Calculated properties

RuO$_{4}$ adsorption complex on hydroxylated m-HfO$_{2}$($\bar{1}$11) (2.3 terminal OH/nm², 2.3 bridging OH/nm², 2.3 H$_{2}$O/nm²), non-dissociative adsorption, θ = 0.76 nm⁻² by r2SCAN+rVV10 (remark: a bond of the surface opens) => E$_{def}$,surf 1.05 eV, adsorbate strain energy (distortion/interaction analysis) 1.89 eV, interaction energy (E$_{int}$) of the distorted fragments, adsorbate and surface -3.95 eV, nonlocal dispersion component of E$_{ads}$ -0.47 eV, adsorption-induced change in zero-point energy 0.04 eV, maximum harmonic frequency of the adsorbate 949 cm⁻¹
atomic Cl adsorbed on amorphous SiO2 with 4.1 Si-CH3 per nm², surface concentration 0.69E14 cm-2 by r2SCAN+rVV10 (remark: one small patch, and a learned potential made the glass; at best metastable, as a reacted form is lower in r2SCAN+rVV10) => E$_{def}$,surf 0.02 eV, interaction energy (E$_{int}$) of the distorted fragments, adsorbate and surface -0.45 eV, nonlocal dispersion component of E$_{ads}$ -0.15 eV, adsorption-induced change in zero-point energy 0.01 eV